First-principles data

[PBEsol] wurtzite AlN with 16.7% Lu on the cation sublattice, zero pressure, single Al40Lu8N48 SQS realization, uniform (no nucleation or domain walls) switching through the layered hexagonal structure (remark: not checked against measurements): switching barrier = 163.1 meV per formula unit, energy of the reversed state relative to the start, with the dopants left in place = 2.5 meV per formula unit, spontaneous polarization (half the charge switched along c) = 120.8 μC/cm²
[r2SCAN+rVV10] wurtzite ZnO with Sr on 8.33% of the cation sites, stress-free, one quasi-random Zn44Sr4O48 cell, uniform polarization reversal through the layered hexagonal structure (remark: not checked against measurements): switching barrier = 118.3 meV per formula unit, energy of the reversed state relative to the start, with the dopants left in place = 0.4 meV per formula unit, spontaneous polarization (half the charge switched along c) = 80.3 μC/cm²
[r2SCAN] wurtzite-structure ZnO containing 25 at.% sodium and 25 at.% gallium relative to total cations, zero pressure, single Zn24Na12Ga12O48 SQS realization, uniform (no nucleation or domain walls) switching through the layered hexagonal structure (remark: not checked against measurements): switching barrier = 58.7 meV per formula unit, energy of the reversed state relative to the start, with the dopants left in place = -2.8 meV per formula unit, spontaneous polarization (half the charge switched along c) = 78.0 μC/cm²
[LDA] polar orthorhombic (Pca21) Hf0.5Zr0.5O2 with Si on 6.25% of the cation sites, (111) film at 0% biaxial strain, one quasi-random Hf15Zr15Si2O64 cell, uniform polarization reversal through the tetragonal structure (remark: not checked against measurements; the tetragonal structure is distorted): switching barrier = 27.3 meV per formula unit, energy of the reversed state relative to the start, with the dopants left in place = 8.9 meV per formula unit, spontaneous polarization (half the charge switched along c) = 48.1 μC/cm²
[HSE06 on r2SCAN+rVV10 geometries] Pca2₁ ZrO2 with 3.12% Ca on cation sites, compensated by vacancies on 1.56% of O sites, (001) epitaxial film, biaxial strain of -1%, alloy modelled by one Zr31CaO63 SQS, spatially uniform switching via a tetragonal structure (remark: not checked against measurements): switching barrier = 31.9 meV per formula unit
[r2SCAN] wurtzite GaN with Gd on 8.33% of the cation sites, (0001) film at 0% biaxial strain, one quasi-random Ga44Gd4N48 cell, uniform polarization reversal through the layered hexagonal structure (remark: not checked against measurements): switching barrier = 503.8 meV per formula unit, energy of the reversed state relative to the start, with the dopants left in place = 0.5 meV per formula unit
[HSE06 on r2SCAN+rVV10 geometries] polar o-HfO2 co-doped on the cation sublattice with Sc (12.5%) and Ta (12.5%), unstressed, a single quasi-random Hf24Sc4Ta4O64 supercell, uniform P reversal in which polar and spacer layers trade places (remark: not checked against measurements; may be too low, as this method's own top may lie elsewhere): switching barrier = 34.4 meV per formula unit
[r2SCAN] polar orthorhombic (Pca21) ZrO2 with 6.25% Ge on the cation sites, the dopants filling adjacent cation planes in turn, normal to the b axis, Zr30Ge2O64 cell at zero stress, coherent polarization reversal via the tetragonal structure (remark: not checked against measurements): switching barrier = 1.1 meV per formula unit, energy of the reversed state relative to the start, with the dopants left in place = 0.4 meV per formula unit, spontaneous polarization (half the charge switched along c) = 39.3 μC/cm²
[r2SCAN+rVV10] wurtzite AlN with La on 8.33% of the cation sites, with the dopants filling adjacent basal planes in turn, stress-free, Al44La4N48 cell, lowest unconstrained path found for polarization reversal in 48 formula units (remark: not checked against measurements): switching barrier = 71.9 meV per formula unit
[LDA] wurtzite-structure GaN containing 25 at.% magnesium and 12.5 at.% tantalum relative to total cations, no applied stress, one quasirandom Ga30Mg12Ta6N48 supercell, lowest-energy route found for polarity inversion of 48 f.u., path unconstrained (remark: not checked against measurements): switching barrier = 78.8 meV per formula unit
[HSE06 on r2SCAN+rVV10 geometries] wurtzite-structure GaN containing 25 at.% magnesium and 12.5 at.% niobium relative to total cations, no applied stress, one quasirandom Ga30Mg12Nb6N48 supercell, lowest-energy route found for polarity inversion of 48 f.u., path unconstrained (remark: not checked against measurements): switching barrier = 71.1 meV per formula unit
[LDA] wurtzite GaN with Sc on 25% of the cation sites, (0001) film at -3% biaxial strain, one quasi-random Ga36Sc12N48 cell, lowest unconstrained path found for polarization reversal in 48 formula units (remark: not checked against measurements): switching barrier = 107.8 meV per formula unit